Computed values

ωB97X-D3(BJ) gives the gas-phase protonolysis TS for HfI₄ + HN(CH₃)₂ → Hf(N(CH₃)₂)I3 + HI (singlet path) a H-I distance (forming bond) of 1.66 Å and a Mayer bond index for the forming H-I bond of 0.83.

ωB97X-D3(BJ) predicts that the vapor-phase addition of HI to the niobium complex Nb((CH₃)₃CN)(N(CH₃)₂)3 to form Nb((CH₃)₃CNH)(N(CH₃)₂)3I has an interatomic distance of the former H–I bond in the product of 2.80 Å, a Mayer bond order between the formerly bonded H and I atoms in the product of 0.00, a new Nb–I bond length in the product of 2.88 Å, a Mayer bond order of the product's new niobium–iodine bond of 0.99, a new H–N bond length in the product of 1.01 Å and a Mayer bond order of the product's new hydrogen–nitrogen bond of 0.91.